Simulation summary

PBE predicts that GeZr3O8 (C222) has a bulk modulus B of 169 GPa.
PET-MAD-S 1.6 (machine-learned potential) gives Ga3InN2Sb2 (R3m) a bulk modulus B of 72 GPa.
PBEsol gives Zn6SSe5 (R3) a bulk modulus B of 67 GPa.
PET-OMat-S (machine-learned potential) predicts that GaIn2Sb3 (Imm2) has a bulk modulus B of 38 GPa.
PBE+D3(BJ) predicts that SnCdBr6 (R3) has a bulk modulus B of 13 GPa.
PBEsol gives GaB3Sb4 (Amm2) a bulk modulus B of 85 GPa.
r2SCAN gives CdSnO3 (R32) a bulk modulus B of 161 GPa. When CdSnO3 (phase not stated) is measured, the bulk modulus is 185 GPa.
PET-OMat-S (machine-learned potential) gives NaSbTe2 (P4/mmm) a bulk modulus B of 40 GPa.
SevenNet-0 (machine-learned potential) predicts that NbZrPb2O6 (P4/mmm) has a bulk modulus B of 160 GPa.
PET-MAD-S 1.6 (machine-learned potential) gives B2 NiGa (Pm-3m) a bulk modulus B of 145 GPa.
PBE predicts that B1 AlN has a bulk modulus B of 254 GPa. In the lab, it shows a bulk modulus of 221 GPa (rocksalt).
PBE gives InGaSb2 (P3m1) a bulk modulus B of 39 GPa.
PBEsol predicts that rock-salt ZrN has a bulk modulus B of 270 GPa. Experiment gives ZrN (Fm-3m) a bulk modulus of 248 GPa.
PBE predicts that Al2PtCo (P4/mmm) has a bulk modulus B of 179 GPa.
SevenNet-l3i5 (machine-learned potential) predicts that Nb2Ba2O7 (Cmc2_1) has a bulk modulus B of 46 GPa.
MACE-MPA-0 (machine-learned potential) gives AlGaLu2O6 (R3) a bulk modulus B of 150 GPa.